Computed values

Task: estimate the r2SCAN result for Li3CuS8 (Pc).
Answer: width of the spectral range with hyperbolic behavior 0.00 eV, C*ab 15, L* colour parameter 48, color coordinate a* 0.00, b* component in CIE L*a*b* color space -15 and smallest eigenvalue of the plasma frequency tensor 1.83 eV